Simulation summary

r2SCAN on HSE06 geometries run on polar orthorhombic HfO2 in No. 29, Sr at the Hf position complexed with an O-site vacancy, charge +1, spin 1/2, on the O site with 3 Hf at a mean 2.10 Å, about C1 symmetry, nucleus: Hf with 7 O at 2.09 to 2.24 Å, 3.79 Å from the atom with the most spin (remark: this charge is never the stable one; the electron may be partly the host's own; the isotropic part lacks core polarization) finished: isotropic hyperfine coupling constant of ¹⁷⁷Hf = -12.0 MHz, axial part (A∥ − A_iso)/2 of the ¹⁷⁷Hf hyperfine tensor = 1.09 MHz